Task: estimate the r2SCAN meta-GGA result for Ti3Mn2Al [P4/mmm].
Answer: lightness (L*) 82, a* value -1, color parameter b* 0.00 and CIELAB chroma 1

Task: estimate the r2SCAN meta-GGA result for InSc3CN [P-3m1, no. 164].
Answer: lightness (L*) 74, a* value 2, color parameter b* 14 and CIELAB chroma 14

Task: estimate the r2SCAN meta-GGA result for Ru5NbTa6 [Immm, no. 71].
Answer: lightness (L*) 80, a* value 1, color parameter b* -2 and CIELAB chroma 2

Task: estimate the r2SCAN meta-GGA result for Al2PtIrFe2Mn2 [P-4m2, no. 115].
Answer: lightness (L*) 79, a* value 0.00, color parameter b* 3 and CIELAB chroma 3

Q: What does r2SCAN+rVV10 give for Bi4CaSr [Pm, no. 6]?
A: The lightness (L*) is 78, the a* value is 6, the color parameter b* is 0.00 and the CIELAB chroma is 6.

Task: estimate the r2SCAN meta-GGA result for ThCu3Al2 [Cmmm].
Answer: lightness (L*) 82, a* value -1, color parameter b* 1 and CIELAB chroma 2

Task: estimate the r2SCAN meta-GGA result for BiSnNi2 [Pmmn, no. 59].
Answer: lightness (L*) 78, a* value 5, color parameter b* 0.00 and CIELAB chroma 5

Q: What does r2SCAN meta-GGA give for PdMnHf2 [P4/mmm, no. 123]?
A: The lightness (L*) is 76, the a* value is 1, the color parameter b* is -1 and the CIELAB chroma is 2.

Task: estimate the r2SCAN meta-GGA result for Cu6Zn5Ge [P2/m].
Answer: lightness (L*) 87, a* value 1, color parameter b* 8 and CIELAB chroma 8

Q: What does r2SCAN meta-GGA give for Ni3Nb2Ge [P6_3/mmc, no. 194]?
A: The lightness (L*) is 79, the a* value is 2, the color parameter b* is 0.00 and the CIELAB chroma is 2.

Q: What does r2SCAN meta-GGA give for Au3Ba2As [Fmmm, no. 69]?
A: The lightness (L*) is 72, the a* value is 5, the color parameter b* is 7 and the CIELAB chroma is 9.

Q: What does r2SCAN meta-GGA give for Sn3IrRh2Y3 [P-62m, no. 189]?
A: The lightness (L*) is 74, the a* value is -1, the color parameter b* is -1 and the CIELAB chroma is 2.

Task: estimate the r2SCAN meta-GGA result for Cu7Zr2 [C2/m, no. 12].
Answer: lightness (L*) 80, a* value 1, color parameter b* 4 and CIELAB chroma 4

Q: What does r2SCAN meta-GGA give for Au2GeBi [R-3m, no. 166]?
A: The lightness (L*) is 90, the a* value is 2, the color parameter b* is -4 and the CIELAB chroma is 5.

Q: What does r2SCAN meta-GGA give for Ca3Pd2Sn3 [C2/m]?
A: The lightness (L*) is 78, the a* value is 2, the color parameter b* is 8 and the CIELAB chroma is 8.

Q: What does r2SCAN meta-GGA give for Al5ZnCo4 [P4/mmm, no. 123]?
A: The lightness (L*) is 78, the a* value is -5, the color parameter b* is 6 and the CIELAB chroma is 8.